DFT results

Crystal, System, Theory, Remark, Result
Ru(0001) with O adatoms occupying 25% of the hcp hollow sites in a (2×2) array, "reaction C3H9Si* → CH3* + C2H6Si* at a full inhibitor layer of (dimethylamino)trimethylsilane (bound by SiMe3(NMe2) → SiC3H9* + C2H6N*; 1.1 per nm²), A = 1.76 nm² per cell", r²SCAN+rVV10, -, d_TS(Si–C) of the bond cleaved in the reaction 2.03 Å; lower limit on the imaginary-mode wavenumber at the TS 162 cm⁻¹; ΔZPE‡ -0.06 eV
"bare NiSi(010), in the setting Pnma, whose b is the shortest axis", "reaction C5H14NSi* → CH2* + C4H12NSi* at a full inhibitor layer of (dimethylamino)trimethylsilane (bound by SiMe3(NMe2) → SiC5H14N* + ½ H2; 0.9 per nm²), 1.13 nm² cell", r²SCAN+rVV10, the slab has a lower form, d_TS(Si–C) of the bond cleaved in the reaction 2.12 Å; lower limit on the imaginary-mode wavenumber at the TS 304 cm⁻¹; ΔZPE‡ -0.07 eV
clean W(110), "reaction C5H15N2Si* → CH3* + C4H12N2Si* at a full inhibitor layer of tris(dimethylamino)(methyl)silane (bound by SiMe(NMe2)3 → SiC5H15N2* + C2H6N*; 1.3 per nm²), A = 1.48 nm² per cell", r²SCAN+rVV10, -, d_TS(Si–C) of the bond cleaved in the reaction 2.50 Å; lower limit on the imaginary-mode wavenumber at the TS 113 cm⁻¹; ΔZPE‡ -0.05 eV
bare Mo(110), "reaction C12H28NSi* → CH2* + C11H26NSi* at a full inhibitor layer of (dimethylamino)dimethyl(octyl)silane (bound by SiMe2(nOct)(NMe2) → SiC12H28N* + ½ H2; 2.6 per nm²), 1.54 nm² cell", r²SCAN+rVV10, an unconfirmed saddle, d_TS(Si–C) of the bond cleaved in the reaction 2.02 Å; lower limit on the imaginary-mode wavenumber at the TS 130 cm⁻¹
clean TiSi2(001) with the C54 structure, "reaction C4H12NSi* → CH3* + C3H9NSi* at a full inhibitor layer of bis(dimethylamino)dimethylsilane (bound by SiMe2(NMe2)2 → SiC4H12N* + C2H6N*; 1.3 per nm²), A = 1.57 nm² per cell", r²SCAN+rVV10, the slab has a lower form, d_TS(Si–C) of the bond cleaved in the reaction 2.24 Å; lower limit on the imaginary-mode wavenumber at the TS 155 cm⁻¹; ΔZPE‡ -0.06 eV